DFT results

A surface As atom (bonded to Ga and In, and to O of the adsorbate; 1.1 Å above the adsorbate-free surface's top heavy atom) beside intact adsorbed O2 on clean In0.5Ga0.5As(110) surface (coverage 0.69 per nm²) was studied in HSE06 ΔSCF on r2SCAN+rVV10 geometries (remark: its lab check passed, but had no case like this; the alloy is an ordered stand-in; its calibration, in a metal, may not carry over; a bond of the surface opens), where its As 3d5/2 binding energy (referenced to the vacuum level of the adsorbate-free surface, calibrated to one measured line) equals 46.31 eV.